Calculated properties

TaVW (#74), (101) face, terminated by VW<sub>2</sub> over Ta
functional: DFT (r2SCAN)
work function: 5.0 eV

BaMgZn<sub>2</sub>Al (#119), (112) face, terminated by Zn over BaMgAl
functional: DFT (r2SCAN)
work function: 3.1 eV

RbMg4Mn6O15 (Im-3m), (110) surface, ending in RbMg2O2 (out of RbMg2O3) over 2 Mn
functional: DFT (r2SCAN)
work function: 2.1 eV

Ba<sub>2</sub>Nb<sub>5</sub>O<sub>9</sub> (#123), (100) face, terminated by Nb<sub>4</sub>O<sub>5</sub> over Ba<sub>2</sub>NbO<sub>4</sub>
functional: DFT (r2SCAN)
work function: 2.9 eV

Eu<sub>8</sub>In<sub>3</sub> (#2), (001) face, terminated by half a plane of Eu over 3 Eu
functional: DFT (r2SCAN)
work function: 2.5 eV

NbFeSb (F-43m), (110) surface, ending in NbFeSb over NbFeSb
functional: DFT (r2SCAN)
work function: 4.1 eV

Mn<sub>3</sub>Co<sub>4</sub>Al (#139), (101) face, terminated by half a plane of Co over Al
functional: DFT (r2SCAN)
work function: 4.5 eV

Sc3Se2S (Immm), (011) surface, ending in Sc over S
functional: DFT (r2SCAN)
work function: 3.1 eV

Lu<sub>2</sub>CoAl<sub>3</sub> (#194), (0001) face, terminated by Lu over Co
functional: DFT (r2SCAN)
work function: 3.5 eV

La2Pd2Bi (P4/mbm), (201) surface, ending in Pd over La
functional: r2SCAN+rVV10
work function: 3.3 eV

Tb4Fe3B6 (C2/m), (110) surface, ending in Tb over 2 B and Tb
functional: DFT (r2SCAN)
work function: 2.6 eV

MgZnRhO4 (Imma), (011) surface, ending in half a plane of Rh over Zn
functional: DFT (r2SCAN)
work function: 4.5 eV

ordered In<sub>0.5</sub>Ga<sub>0.5</sub>O (#166), (0001) face, terminated by half a plane of In over O
functional: DFT (r2SCAN)
work function: 3.9 eV

C15 GdIr<sub>2</sub>, (111) face, terminated by Ir over Gd
functional: DFT (r2SCAN)
work function: 3.6 eV

Mg<sub>2</sub>Rh<sub>3</sub>Sb<sub>2</sub> (#160), (01-12) face, terminated by half a plane of Mg over Rh
functional: DFT (r2SCAN)
work function: 3.8 eV

SrAgBi (#194), (10-12) face, terminated by AgBi over 2 Sr
functional: r2SCAN+rVV10
work function: 3.5 eV